DD-PBE0 gives MgHgS2 in Pmc21 a calculated minimum direct band gap of 2.313 eV. PBEsol+D3(BJ) gives tetragonal BrLaTe in P4/nmm (on the lattice of LaTeCl) (remark: doubtful: the gap is so narrow that the bands may be crossed or inverted) a calculated minimum direct band gap of 0.134 eV. Experiment gives CdO (Fm-3m) a smallest direct gap of 2.3 eV (approximate). N12-SX gives hexagonal CdO (cadmium oxide) in P63mc a calculated minimum direct band gap of 1.109 eV. DFT-HSE06 predicts that rhombohedral CdHg2O5Zn2 in R3m has a calculated minimum direct band gap of 0.455 eV. vdW-DF-C09 predicts that rhombohedral BrCsF2 in R-3m has a calculated minimum direct band gap of 2.884 eV. r²SCAN0 gives ZnAlPSe in R3m (+2.4% biaxial strain in the (0001) plane) a calculated minimum direct band gap of 3.783 eV. DFT (LDA) predicts that monoclinic Pb2ZrTiO6 (PZT 50/50) in Cm has a calculated minimum direct band gap of 2.636 eV. LDA+SOC predicts that zinc blende Si0.5Ge0.5 (+3% shear strain between [001] and [110]) has a calculated minimum direct band gap of 1.262 eV.